Calculated properties

a-HfO2 with an OH site density of 6.7 sites/nm², reaction [C4H9O3P]H* + MoO2Cl2 → [C4H9O3P]MoOCl2(OH)* at a full inhibitor layer of butylphosphonic acid (bound by BuPO3H2 + OH* → PC4H10O3* + H2O; 3.3 per nm²), less one molecule per cell,, 1.19 nm² cell
functional: r2SCAN+rVV10
remark: one patch of a glass that a learned potential made
shorter forming-or-breaking H-O distance at the TS: 1.16 angstrom
larger reactive H-O separation at the transition state: 1.27 angstrom
reacting Mo···O separation at the transition state: 2.13 angstrom

wurtzite AlN (space group P63mc, no. 186), Si dopant on an Al site (Si_Al), charge -1, atom: Si with 3 N at 1.80 to 1.82 Å and 2 Al at 2.45 Å, part of the defect
functional: r2SCAN ΔSCF
remark: such values missed their lab check; the frozen core may make Si's shifts 10 to 20% too large
Si 2p core-level shift with respect to Si_Al in the +1 charge state: -2.75 eV
initial-state contribution to the Si 2p core-level shift relative to substitutional Si on the Al site in charge state +1: -2.31 eV
Si 2p XPS shift due to final-state effects (referenced to silicon substituting for aluminum in the +1 charge state): -0.44 eV

Mo(110) with adsorbed MoO(C2H4)Cl2
functional: rev-vdW-DF2
remark: this method missed its lab check
formation energy referenced to solid Mo and gas-phase CH4, HCl, H2O and H2: -3.33 eV

SiO2 (amorphous, 4.1 surface OH per nm²), Si atom (in C7H8OSi; bonded to O and C, and to 2 O of the surface) of the adsorbed product of the step O-H* + O-SiPh(OMe)2* → (O)2SiPh(OMe)* + MeOH (earlier: SiPh(OMe)3 binds at O-H and loses OMe as MeOH), coverage 0.69 per nm²
functional: r2SCAN on r2SCAN+rVV10 geometries
remark: one small patch, and a learned potential made the glass; the surface is metastable, as it has a lower form; the product may have lower forms
Bader atomic charge q(Si) in the electronic ground state: 3.10 e
Bader charge on core-ionised Si, counting the hole's positive charge: 2.94 e
adsorbate's uptake of Bader electrons in response to core ionisation (overstates the charge transfer): 0.35

SiCl2CH3* → CH3* + SiCl2* on Si-terminated Mo3Si(110)
functional: harmonic transition-state theory on r2SCAN+rVV10//rev-vdW-DF2
remark: the same calculation in rev-vdW-DF2 missed its lab check on barriers
log10 of the forward rate constant in s⁻¹ at 200 °C: 1.1
log10 of the forward rate constant in s⁻¹ at 300 °C: 3.1
log10 of the forward rate constant in s⁻¹ at 400 °C: 4.5
log10 of the reverse rate constant in s⁻¹ at 300 °C, per site at unit coverages: 4.6

amorphous InGaZnO4, O atom (bonded to 3 In and 1 Zn; 3.41 Å from the defect) at interstitial H (charge -1; as a hydroxyl; nearest metals Zn at 2.6 Å, Zn at 2.7 Å, In at 2.7 Å, Ga at 3.1 Å and Ga at 3.3 Å)
functional: HSE06 on r2SCAN geometries
remark: such values missed their lab check; a learned potential made the glass; metals trap two of the electrons, and in HSE06 such forms are almost never as stable as charge +1; includes a lasting rearrangement of the glass
C_Q (e²qQ/h) of ¹⁷O: 0.86 MHz

AlH(Me-amd) on Ru(0001), Me-amd: N,N'-dimethylacetamidinate
functional: rev-vdW-DF2
adsorbate Al–H bond length: 1.89 angstrom

amorphous In-Ga-Zn-O (In:Ga:Zn = 3:1:2), Zn atom (neighbours O at 1.93, 2.00 and 2.04 Å; H at 1.67 Å; nearest metal Zn at 2.66 Å; 1.67 Å from the defect) at an O vacancy holding one H (charge +1; as H on metal; the missing O was bonded to 2 In and 2 Zn; nearest metals Zn at 1.9 Å, In at 2.1 Å, In at 2.9 Å, Zn at 3.1 Å and Ga at 3.1 Å)
functional: HSE06 on r2SCAN geometries
remark: such values missed their lab check; a learned potential made the glass
C_Q (e²qQ/h) of ⁶⁷Zn: 18.8 MHz
EFG tensor asymmetry: 0.71